At the DD-PBE0 on HSE06 geometries level, substitutional Ni (NiC) in cubic diamond (C) (charge 0, spin 1, about C3v symmetry, nucleus: C with 4 C at 1.51 to 1.55 Å, 2.61 Å from the atom with the most spin, mean of 3 alike) shows a ¹³C isotropic hyperfine parameter a_iso of 3.70 MHz, a dipolar ¹³C hyperfine coupling constant T (A∥ = a_iso + 2T) of 0.88 MHz and a net spin within the atom's Voronoi cell of 0.010 electrons.
At the DD-r²SCAN level, the Hf-N pair (Hf_Al–N_i) in AlN (global-minimum configuration found for each charge state) (remark: not checked against measurements) shows a (0/2−) level relative to the valence band maximum of 4.91 eV, a pressure coefficient of the (0/-2) charge transition level with respect to the valence band edge of 1 meV/GPa and a pressure coefficient of the depth of the (0/-2) charge transition level below the conduction band edge of 43 meV/GPa.